Cs2SeCl4Br2 [I4/mmm], +3% biaxial strain in the (001) plane, other dimensions held / DSH / theoretical smallest direct gap 4.424 eV
Au2AgZn [P4/mmm, tetragonal], at 4 GPa / r²SCAN / lattice constant a 2.947 Å / lattice constant c 7.388 Å / density 14.68 g/cm³ / mean distance to the nearest neighbour 2.734 Å / shortest distance from Au to its first shell of neighbours 2.682 Å / longest distance from Au to its first shell of neighbours 2.947 Å
HfO2 [Pca2_1, orthorhombic], uniaxially strained by -3% along [010] / r²SCAN / lattice constant a 5.274 Å / lattice constant b 4.858 Å / lattice constant c 5.074 Å / density 10.76 g/cm³ / mean distance to the nearest neighbour 2.036 Å / shortest distance from Hf to its first shell of neighbours 2.004 Å [expt.: unstrained HfO2 (tetragonal, P42/nmc): density = 10 g/cm³]
TaCuPtPd [I-4m2] / SevenNet-0 (machine-learned potential) / elastic constant C44 60.38 GPa / Poisson's ratio (Hill average) 0.407 / longitudinal speed of sound in a polycrystal 4.332 km/s / transverse speed of sound in a polycrystal 1.713 km/s / elastic Debye temperature 233.9 K